Simulation summary

DFT (r2SCAN) predicts that Sn4Ga2ZrHf (space group Cmmm) (SL with (m, n) = (1, 1)) has a mean bond length at the Hf site for 12-fold coordination of 3.123 Å.